Q: What does DFT-PBEsol give for Cr2OSBr2 [Pmm2]?
A: The maximum site-projected spin moment is 3.321 Bohr magnetons.